Formula; Symmetry; Case; Functional; Remark; EA [eV]; experiment
GeSiC2(11-20); #160; 9.5-Å-thick slab passivated with hydrogen; r2SCAN+D3(BJ); -; 2.46; -
4H-SnS2; -; two-dimensional structure, 3-layer; HSE06@PBE; -; 5.10; SnS2 (P-3m1): electron affinity = 4.16 eV (single crystal, 300 K, slight surface contamination, possible band bending, XPS and IPES)
rutile-type SiO2(100); -; 10.6 Å thick film; HSE06@PBE; -; 3.44; SiO2 (amorphous): electron affinity = 0.9 eV (298 K)
SnGeS2Se2; #6; two-dimensional structure, 2-layer; PBE0@PBE; doubtful; 4.97; -
MoSSe; #8; two-dimensional structure, 3-layer; HSE06@PBE; doubtful; 3.85; -
InAlAs2(11-20); #156; 4.1 Å thick film; DFT-LDA; -; 3.76; -
Ba2Te3(110); #109; 4.7 Å thick film; HSE06 hybrid DFT; -; 2.80; -
BiSb3Se2Te4; Cm; (010) surface, 6.3 Å film; DFT (PBE); -; 4.28; -